Calculated properties

## LuSb₂O₄Cl [P4/mmm, tetragonal]
r²SCAN results
electron density-of-states effective mass: 0.29 m₀
300 K effective density of conduction-band states N_C: 3.9e+18 cm^-3
energy separation to the next conduction band: 2.05 eV
hole effective mass m_p*: 0.85 m₀
density-of-states mass m_d* for holes: 1.5 m₀
hole effective density of states (Nv) at 300 K: 4.7e+19 cm^-3

## BaLaAgS3 [C2/m]
r2SCAN+rVV10 results
electron density-of-states effective mass: 0.54 m₀
300 K effective density of conduction-band states N_C: 9.9e+18 cm^-3
energy separation to the next conduction band: 0.47 eV
hole effective mass m_p*: 0.86 m₀
density-of-states mass m_d* for holes: 1.7 m₀
hole effective density of states (Nv) at 300 K: 5.6e+19 cm^-3

## YOsH5 [Cmcm]
r²SCAN results
electron density-of-states effective mass: 2.7 m₀
300 K effective density of conduction-band states N_C: 1.1e+20 cm^-3
energy separation to the next conduction band: 0.51 eV
hole effective mass m_p*: 1.4 m₀
density-of-states mass m_d* for holes: 7.1 m₀
hole effective density of states (Nv) at 300 K: 4.7e+20 cm^-3

## C₁₄H₁₀N₆O₄Zn [Cc, monoclinic]
r2SCAN+rVV10 results
electron density-of-states effective mass: 13 m₀
300 K effective density of conduction-band states N_C: 1.2e+21 cm^-3
energy separation to the next conduction band: 0.00 eV
hole effective mass m_p*: 44 m₀
density-of-states mass m_d* for holes: 14 m₀
hole effective density of states (Nv) at 300 K: 1.4e+21 cm^-3